Simulation summary

SrPbTi₂O₆ (No. 38) by r²SCAN => ΔE(VB1–VB2) 1.08 eV
ScIrPdGa (No. 216) by r²SCAN => ε2 at 3 eV excluding the intraband (Drude) term 11, ε2 at 5 eV excluding the intraband (Drude) term 14
Bi4HgS7 (Cm) by r2SCAN shifted to the HSE06 gap + spin-orbit coupling => 589 nm index of refraction with vibration direction nearly normal to (001) 4.27, refractive index along the b axis at 589 nm 4.80, refractive index for 589 nm light polarised at an angle of 8° to the a-axis 4.86
Sc₂Pd₈P (No. 71) by r²SCAN => real permittivity ε′ at 633 nm 8.0, dielectric loss factor ε″ at 633 nm wavelength 19
ErNiP (No. 194) by r²SCAN => reflectivity (450 nm) 31 %, reflectivity (550 nm) 43 %, reflectivity (633 nm) 54 %, reflectivity (650 nm) 53 %
K₃Mg₂SnCl₉ (No. 164) by r2SCAN+rVV10 => me* (∥ ab) 0.43 m_e, electron effective mass along c 0.55 m_e
Na₂LaScTe₄ (No. 10) by r2SCAN+rVV10 => ΔE_hull 29 meV per atom, E_coh 4.09 eV/atom, ρ 4.89 g/cm^3, SOC-corrected formation energy -1.491 eV/atom
Mg2Ag5Ga4 (Immm) by r²SCAN => plasma energy ħω_p 5.69 eV, Fermi-surface rms average of vF 9.21 ×10⁵ m/s, bulk resistivity × electron mean free path 14.8 ×10⁻¹⁶ Ω m², minimum plasma energy ħω_p 4.88 eV, maximum Drude plasma frequency 6.08 eV, product of resistivity and electron mean free path along the most favourable axis 13.1 ×10⁻¹⁶ Ω m²
K₂RuO₃ (No. 176) by r2SCAN shifted to the HSE06 gap => no(589 nm) 1.86, nc(589 nm) 1.66
Ca₈As₅I (No. 82) by r2SCAN+rVV10 => modulus of rigidity (G) 29.4 GPa, Young's modulus 72.6 GPa, Poisson ratio 0.23, ρ 3.75 g/cm^3, bulk modulus −V(∂P/∂V) 45.6 GPa, universal elastic anisotropy (AU) 0.31
C₆H₇ClO₃ (No. 62) by r2SCAN + spin-orbit coupling => electronic band gap at the r2SCAN+SOC level 3.18 eV
CaNi₄Si₄ (No. 87) by r²SCAN => real permittivity ε′ at 633 nm 15, dielectric loss factor ε″ at 633 nm wavelength 22
AgBi₃Se₅ (No. 12) by r2SCAN+rVV10 => DOS effective mass md* of the conduction band 0.47 m_e, NC (300 K) 8.2e+18 per cm³, energy separation to the next conduction band 0.11 eV, effective mass of holes 0.52 m_e, effective hole mass for density of states calculations 0.65 m_e, effective density of states for holes at room temperature 1.3e+19 per cm³
La2Ag4Zn3Ga (P-4m2) by r²SCAN => La 5d electron count per atom (filled states) 2.3, DOS-weighted average of E − EF over occupied La 5d states -2.00 eV, La 4f electron count per atom (filled states) 0.2, DOS-weighted average of E − EF over occupied La 4f states -1.49 eV, Ag 4d electron count per atom (filled states) 9.8, DOS-weighted average of E − EF over occupied Ag 4d states -5.19 eV
BiPoI (No. 156) by r2SCAN+rVV10 => hole effective mass in the ab plane 0.55 m_e, effective hole mass along the crystallographic c axis 0.49 m_e
MgAg2ZnAl (P3m1) by r²SCAN => Ag 4d electron count per atom (filled states) 9.8, DOS-weighted average of E − EF over occupied Ag 4d states -5.68 eV, Zn 3d electron count per atom (filled states) 10, DOS-weighted average of E − EF over occupied Zn 3d states -7.41 eV, Al 3p electron count per atom (filled states) 3.0, DOS-weighted average of E − EF over occupied Al 3p states -2.71 eV